Calculated properties

Within PBE0+SOC, BaCaTi₂O₆ (Pmm2, orthorhombic) (+2.4% biaxial strain parallel to (100)) is found to have a computed min. direct gap of 5.151 eV.

Within MACE-MPA-0 (machine-learned potential), Co6NiTa2Ti2 (P3m1) (remark: without LO-TO splitting) is found to have a top zone-centre optical mode of 257 cm-1.

Within r2SCAN meta-GGA, chalcopyrite copper aluminium diselenide (ε_[001] = -1%, uniaxial) is found to have an electron effective mass of 0.15 m_0.

La₄NbAs₂Te (P2/m, monoclinic) (lattice fixed to that of La₄SbAs₂Te) was studied in HSE12 (remark: doubtful: the run may have ended in a false, metastable or unconverged electronic or spin state), where its near-Fermi-level density of states (DOS, window half-width ≈ 0.2 eV) equals 0.493 states/eV per atom.